First-principles data

At the GGA-PBEsol level, InAl$_{2}$P$_{2}$Sb in Cm, #8 (remark: doubtful) shows an average high-frequency dielectric constant of 10.76, an orientation-averaged phonon thermal conductivity at 300 K of 18.13 W/m-K, an average lattice thermal conductivity of the isotopically pure crystal at 300 K of 18.25 W/m-K and an orientationally averaged refractive index in the long-wavelength limit of 3.280.

According to r²SCAN, Mg2BeHgTe4 in P-42m has an average high-frequency dielectric constant of 7.046 and an orientationally averaged refractive index in the long-wavelength limit of 2.655.

According to r²SCAN, AgIrS$_{2}$ in P$\bar{3}$m1, #164 (remark: doubtful) has an average high-frequency dielectric constant of 14.65 and an orientationally averaged refractive index in the long-wavelength limit of 3.827.

At the r²SCAN level, Mg$_{4}$Bi$_{6}$O$_{13}$ in Amm2, #38 shows an average high-frequency dielectric constant of 4.835 and an orientationally averaged refractive index in the long-wavelength limit of 2.199.

At the BLYP level, Li$_{2}$PtO$_{3}$ in C2/m, #12 shows an average high-frequency dielectric constant of 5.298 and an orientationally averaged refractive index in the long-wavelength limit of 2.302.

At the GGA-PBEsol level, Cu$_{2}$SiSe$_{3}$ in Cmc2$_{1}$, #36 (remark: doubtful) shows an average high-frequency dielectric constant of 11.90 and an orientationally averaged refractive index in the long-wavelength limit of 3.450.

At the GGA-PBEsol level, rhombohedral BaTiO$_{3}$ in R3m, #160 shows an average high-frequency dielectric constant of 6.008, an orientationally averaged refractive index in the long-wavelength limit of 2.451 and a birefringence (n$_{e}$ − n$_{o}$) of -0.091. In experiments on BaTiO3 (P4mm), the electronic permittivity is 5.8 (from n squared), the refractive index is 2.4 (average index) and the size of the birefringence is 0.097 (single crystal, at 450 nm).

At the DFT-LDA level, NaLiCdO$_{2}$ in P3m1, #156 (-1.5% isotropic strain within the (11$\bar{2}$0) plane) (remark: doubtful) shows an average high-frequency dielectric constant of 4.583 and an orientationally averaged refractive index in the long-wavelength limit of 2.141.

According to SOGGA, ZnO in P42/mnm (remark: doubtful) has an average high-frequency dielectric constant of 5.589 and an orientationally averaged refractive index in the long-wavelength limit of 2.364. When ZnO (wurtzite, P63mc) is measured, the electronic permittivity is 3.7 (298 K) and the refractive index is 2.029 (300 K, one of two principal indices).

According to r²SCAN, Li$_{3}$BaSr$_{2}$P$_{3}$ in R32, #155 has an average high-frequency dielectric constant of 7.350 and an orientationally averaged refractive index in the long-wavelength limit of 2.711.

At the r²SCAN level, Sr$_{2}$Ca$_{4}$GeO$_{8}$ in I4/mmm, #139 shows an average high-frequency dielectric constant of 3.393, an orientationally averaged refractive index in the long-wavelength limit of 1.842 and a birefringence (n$_{e}$ − n$_{o}$) of 0.007.

At the GGA-PBEsol level, monoclinic AgCNS shows an average high-frequency dielectric constant of 5.065 and an orientationally averaged refractive index in the long-wavelength limit of 2.251.

According to DFT-LDA, Ca$_{3}$In$_{2}$O$_{6}$ in I4/mmm, #139 has an average high-frequency dielectric constant of 4.344, an orientationally averaged refractive index in the long-wavelength limit of 2.084 and a birefringence (n$_{e}$ − n$_{o}$) of -0.069.

At the GGA-PBEsol level, SiGeN$_{2}$O in P2$_{1}$, #4 shows an average high-frequency dielectric constant of 3.742 and an orientationally averaged refractive index in the long-wavelength limit of 1.934.

At the GGA-PBEsol level, Al$_{2}$S$_{2}$Te in I4$_{1}$md, #109 shows an average high-frequency dielectric constant of 5.976, an orientationally averaged refractive index in the long-wavelength limit of 2.445 and a birefringence (n$_{e}$ − n$_{o}$) of -0.060.

According to HLE16, RbTlS$_{5}$ in Cm, #8 has an average high-frequency dielectric constant of 3.508 and an orientationally averaged refractive index in the long-wavelength limit of 1.873.